First-principles data

Calculations on perovskite SrTiO<sub>3</sub>:Ba (3 Ba_Sr per 4 f.u.) (lowest arrangement found, (111) film clamped to the lattice of SrRuO3, space group Pm, pseudocubic axes a ≤ b ≤ c) with LDA (remark: the same calculation in r2SCAN+rVV10 missed its lab check; for one orientation of the dopants; the cell is polar, so this may be a frozen ferroelectric's response; r2SCAN+rVV10 missed a lab check of how strain shifts anatase's soft mode; omits the quantum motion that keeps real SrTiO3 non-polar) yield a wavenumber of the soft transverse optical phonon polarised along a of 99 1/cm, a wavenumber of the soft transverse optical phonon polarised along b of 94 1/cm, a soft TO mode frequency for E ∥ c of 94 1/cm, a soft-mode share of the a-axis lattice permittivity of 0.74, a fractional soft-mode contribution to ε<sub>ion</sub> along b of 0.16 and a c-axis soft-mode contribution normalized to the c-axis ionic dielectric constant of 0.16.
Calculations on RP Ca<sub>2</sub>HfO<sub>4</sub> (stress-free, space group Pbca, the ideal Ruddlesden-Popper cell's axes a ≤ b) with GGA-PBEsol (remark: the same calculation in r2SCAN+rVV10 missed its lab check) yield a wavenumber of the soft transverse optical phonon polarised along a of 93 1/cm, a wavenumber of the soft transverse optical phonon polarised along b of 93 1/cm, a soft TO mode frequency for E ∥ c of 183 1/cm, a soft-mode share of the a-axis lattice permittivity of 0.11, a fractional soft-mode contribution to ε<sub>ion</sub> along b of 0.11 and a c-axis soft-mode contribution normalized to the c-axis ionic dielectric constant of 0.26.